[EAM (force field)] orthorhombic ZrPd₂Al (Immm) (remark: doubtful): cell volume per atom = 17.9 Å³/atom
[vdW-DF3-opt1] Sc2FeCuCo4C2 (I4/mmm), at 2 GPa: calculated bandgap energy = 0.00 eV